Computed values

| Compound | Case | Method | Remark | Result |
|---|---|---|---|---|
| clean Si(111)-2×2 with adatoms | reaction SiH2Cl2(g) → SiHCl2* + H* (dissociative adsorption; SiHCl2 goes to the Si adatom and H to the Si rest atom) at an adatom and the nearest rest atom (bare Si and bare Si), 1.54 nm² cell | transition-state theory on RPBE//r2SCAN+rVV10 | r2SCAN+rVV10 missed its lab check on barriers | base-10 logarithm of the per-site rate (s⁻¹, per free site) of barrier crossing from the gas at 1 Torr and 400 °C -4.5; base-10 logarithm of the per-site rate (s⁻¹, per free site) of barrier crossing from the gas at 1 Torr and 600 °C -3.0; base-10 logarithm of the per-site rate (s⁻¹, per free site) of barrier crossing from the gas at 1 Torr and 800 °C -1.9; base-10 logarithm of the per-site rate (s⁻¹, per free site) of barrier crossing from the gas at 1 Torr and 1000 °C -1.2 |
| hydroxylated α-cristobalite SiO2(101) surface with a single-silanol density of 4.9 OH/nm² | etch step F2(g) → F (near the surface, with no covalent bond to it) + F (on the site's own Si), with none of the surface's bonds parted, where F isn't free, but shares its unpaired electron with O, 2.1 Å away (the first reaction of F2 near the Si-O back bond of (*O)3SiF), surface area of 1.63 nm² per cell | transition-state theory on rev-vdW-DF2//r2SCAN+rVV10 | r2SCAN+rVV10 missed its lab check on barriers; a lower path may exist; a spin crossing wasn't calculated; another bond may react more easily | log10 of the rate per empty site in s⁻¹ for gas-phase reactant at 1 Torr crossing the barrier at 25 °C -12.1; log10 of the rate per empty site in s⁻¹ for gas-phase reactant at 1 Torr crossing the barrier at 250 °C -5.6; log10 of the rate per empty site in s⁻¹ for gas-phase reactant at 1 Torr crossing the barrier at 600 °C -1.9; log10 of the rate constant (s⁻¹) from the adsorbed state at 25 °C -5.0 |